Task: estimate the DFT-r2SCAN result for tetragonal Ga3InCu4La2 [P-4m2].
Answer: bare intraband plasma frequency ħω_p 4.81 eV, unscreened plasma energy (minimum over polarisation directions) 4.07 eV, lowest-energy plasmon 12.92 eV, Q_LSP (−ε′/ε″) at 633 nm 0.29, solar absorptance αs (opaque) 38 % and luminous transmittance of a 10 nm thick film 33 %

Q: What does DFT-r2SCAN give for orthorhombic AlIr5Zr2 [Pbam]?
A: The bare intraband plasma frequency ħω_p is 2.85 eV, the unscreened plasma energy (minimum over polarisation directions) is 2.48 eV, the lowest-energy plasmon is 14.80 eV, the solar absorptance αs (opaque) is 45 %, the luminous transmittance of a 10 nm thick film is 17 % and the hyperbolic bandwidth is 0.00 eV.

Q: What does DFT-r2SCAN give for tetragonal RuNi2ScB [P4/mmm]?
A: The bare intraband plasma frequency ħω_p is 1.59 eV, the unscreened plasma energy (minimum over polarisation directions) is 1.40 eV, the lowest-energy plasmon is 14.69 eV, the solar absorptance αs (opaque) is 44 %, the luminous transmittance of a 10 nm thick film is 18 % and the hyperbolic bandwidth is 0.00 eV.

Q: What does DFT-r2SCAN give for SrMgPdSn2 [I-4m2]?
A: The bare intraband plasma frequency ħω_p is 4.34 eV, the unscreened plasma energy (minimum over polarisation directions) is 4.23 eV, the lowest-energy plasmon is 12.38 eV, the solar absorptance αs (opaque) is 49 %, the luminous transmittance of a 10 nm thick film is 32 % and the hyperbolic bandwidth is 0.00 eV.